With DFT-r2SCAN, we obtain for Ru_Al at the (101)[010] symmetric tilt grain boundary in θ-CuAl₂ (on an Al site at a distance of 1.6 Å from the grain boundary plane, 1 solute atom per 0.92 nm² of boundary) (remark: not checked against measurements; a lower structure of the clean boundary exists) a segregation energy from a substitutional site in bulk CuAl2 (negative if bound) of -0.36 eV.